Calculations on rhombohedral Ga4CdAs4S [R3m, #160] with HSE06 yield a theoretical least direct gap of 1.33 eV and a theoretical band gap with spin-orbit coupling of 1.21 eV.
With r2SCAN+rVV10, we obtain for monoclinic CrAgP2Se6 [C2/c, #15] a volume of 23 Å³ per atom.